First-principles data

PBE0-D3(BJ)//ωB97X-D3(BJ) run on gas-phase abstraction Rh(EtCp)(cod) + CH3 → Rh(cyclo[C(CH2CH2)CHCHCHCH])(cod) + CH4, cod: 1,5-cyclooctadiene (remark: the same calculation in ωB97M-V missed its lab check on transition metals' reaction enthalpies) finished: reaction enthalpy ΔH_r (298 K) = -17.4 kJ/mol
HSE run on 4H-SiC, defect pair of a fluorine substitutional on carbon and a vanadium substitutional on silicon, 4H polytype, charge +3, spin 1/2, on the quasi-cubic site of C and the quasi-cubic site of Si, about C1 symmetry, nucleus: C with 3 Si at 1.86 to 1.87 Å and 1 V at 1.96 Å, 1.96 Å from the atom with the most spin finished: smallest-magnitude principal value of the ¹³C hyperfine tensor = -6.69 MHz, middle principal component of the carbon-13 HFC tensor (ordered by magnitude) = -16.6 MHz, ¹³C hyperfine tensor eigenvalue with the largest absolute value = -18.6 MHz, core spin-polarisation contribution to the ¹³C Fermi contact term = -0.53 MHz
r2SCAN+rVV10 run on amorphous InGaZnO4 with 6.9 OH per nm², band of the bend of OH bonded to Ga and In (mixed with the bend of OH bonded to two Zn; the lower in wavenumber of 2 such; one mode per cell) at the reacting site before the step O-H* + HfCl4 → O-HfCl3* + HCl, 1.2 nm² cell (remark: one small patch, and a learned potential made the glass) finished: proportion of the band due to the named motion = 79 %
DD-RSH-CAM run on ordered Mg0.125Zn0.875Se in F-43m, Mo_{i} center, an ordered alloy (remark: a lower state may be missing; this method missed its lab check on levels) finished: ZPL (h⁺ capture at q = +1) = 1.82 eV, relaxation energy E_rel (hole capture, initial charge +1) = 0.29 eV, mean phonon energy ħω for hole capture at q = +1 = 26 meV, HR factor S, lower limit (h⁺ capture, charge state +1) = 10.9, classical energy barrier for hole capture by multiphonon emission at charge +1 = 2.07 eV, photoluminescence peak energy for radiative recombination of a valence-band hole with the defect in charge state +1 = 1.54 eV